First-principles data

[DFT-LDA] Ta (Im-3m): average DOS within approximately ±0.2 eV of the Fermi level = 1.307 states/eV per atom, ⟨vF⟩ = 6.236 10⁵ m/s
[GGA-PBEsol] TiAu4 (I4/m, tetragonal), (001)-plane biaxial strain: -1% (remark: doubtful: the average over energy may be far from the value at the Fermi level itself, and can even change the other way): average DOS within approximately ±0.2 eV of the Fermi level = 0.700 states/eV per atom
[AM05] MgNb2B6 (P6/mmm): average DOS within approximately ±0.2 eV of the Fermi level = 0.162 states/eV per atom
[rev-vdW-DF2] W2NiAg (Pmm2, orthorhombic), 4 GPa: average DOS within approximately ±0.2 eV of the Fermi level = 0.707 states/eV per atom, ⟨vF⟩ = 3.657 10⁵ m/s
[GGA-PBEsol] YGe2 (I41/amd), -1% biaxial strain in the (001) plane: average DOS within approximately ±0.2 eV of the Fermi level = 0.345 states/eV per atom, E(ε) − E(0) = 2.165 meV per atom, average in-plane stress (σxx + σyy)/2 (tensile > 0) = -1.660 GPa
[r2SCAN meta-GGA] PdO2F (C2221, orthorhombic), (010)-plane biaxial strain: +1.5%: average DOS within approximately ±0.2 eV of the Fermi level = 0.473 states/eV per atom, E(ε) − E(0) = 2.554 meV per atom, average in-plane stress (σxx + σyy)/2 (tensile > 0) = 2.174 GPa
[SCAN] Pt2B (P63/mmc, hexagonal): average DOS within approximately ±0.2 eV of the Fermi level = 0.547 states/eV per atom
[DFT-LDA] Mn2Zr2CSn2 (I4/mmm), on the lattice of Mn2Zr2CGe2: average DOS within approximately ±0.2 eV of the Fermi level = 0.709 states/eV per atom, spin polarisation in the vicinity of the Fermi level = -14.87 %, largest on-site spin moment = 0.671 μB, magnetocrystalline anisotropy energy (positive for an easy axis) = 0.006 meV per atom, magnetocrystalline anisotropy constant K (K > 0 for an easy axis) = 0.066 MJ/m³, orbital moment m_orb of the most strongly magnetic element = 0.009 μB
[r2SCAN meta-GGA] HfWCSi (R3m, rhombohedral): average DOS within approximately ±0.2 eV of the Fermi level = 0.249 states/eV per atom, ⟨vF⟩ = 3.753 10⁵ m/s
[GGA-PBEsol] Mg2Pt4B (Cmmm), at 9 GPa: average DOS within approximately ±0.2 eV of the Fermi level = 0.288 states/eV per atom
[HISS] Ni2AuZn (P4/mmm, tetragonal), 2.5 GPa (remark: doubtful: the cell isn't fully relaxed): average DOS within approximately ±0.2 eV of the Fermi level = 0.249 states/eV per atom, spin polarisation in the vicinity of the Fermi level = -11.08 %, largest on-site spin moment = 0.998 μB
[DFT-LDA] Ru3PtNi2 (P3m1, trigonal): average DOS within approximately ±0.2 eV of the Fermi level = 1.291 states/eV per atom, spin polarisation in the vicinity of the Fermi level = -34.52 %, largest on-site spin moment = 0.534 μB, orbital moment m_orb of the most strongly magnetic element = 0.039 μB
[DFT-LDA] Ni3C (R-3c): average DOS within approximately ±0.2 eV of the Fermi level = 0.662 states/eV per atom
[r2SCAN meta-GGA] MnAgIn2Te4 (I-42m, tetragonal), (001)-plane biaxial strain: -1.5%: average DOS within approximately ±0.2 eV of the Fermi level = 0.344 states/eV per atom, spin polarisation in the vicinity of the Fermi level = -72.71 %, largest on-site spin moment = 4.101 μB
[r²SCAN+D3(BJ)] TiSn2S2Te2Se2 (C2/m): average DOS within approximately ±0.2 eV of the Fermi level = 0.272 states/eV per atom
[HSE06 hybrid DFT] MnFe2MgN (P4/mmm, tetragonal): average DOS within approximately ±0.2 eV of the Fermi level = 0.226 states/eV per atom, spin polarisation in the vicinity of the Fermi level = -72.74 %, largest on-site spin moment = 3.133 μB
[r²SCAN+SOC] TiNb3Ga4 (Pmm2, orthorhombic), (001)-plane biaxial strain: +1%: average DOS within approximately ±0.2 eV of the Fermi level = 0.402 states/eV per atom
[rMS-RPBEl] Fe4AuGeC2 (P-6m2, hexagonal): average DOS within approximately ±0.2 eV of the Fermi level = 0.534 states/eV per atom, spin polarisation in the vicinity of the Fermi level = -57.97 %, largest on-site spin moment = 1.796 μB
[rVV10+U] YUO4 (P4/mmm) (remark: doubtful): average DOS within approximately ±0.2 eV of the Fermi level = 0.125 states/eV per atom, spin polarisation in the vicinity of the Fermi level = 100 %
[rSCAN] BAlPSb (P-4m2, tetragonal): average DOS within approximately ±0.2 eV of the Fermi level = 0.108 states/eV per atom
[DFT-LDA] Ba2IrN6 (Fm-3m): average DOS within approximately ±0.2 eV of the Fermi level = 1.233 states/eV per atom
[GGA-PBEsol] Au2Ag2Ga (P4/mbm, tetragonal), uniaxial [110] strain of -1%: average DOS within approximately ±0.2 eV of the Fermi level = 0.319 states/eV per atom, uniaxial stress (tension positive) = -1.043 GPa
[GGA-PBEsol] MoW6 (C2/m), at 12 GPa: average DOS within approximately ±0.2 eV of the Fermi level = 0.484 states/eV per atom
[DFT-LDA] MgYCu2 (Fm-3m, cubic): average DOS within approximately ±0.2 eV of the Fermi level = 0.786 states/eV per atom, ⟨vF⟩ = 4.455 10⁵ m/s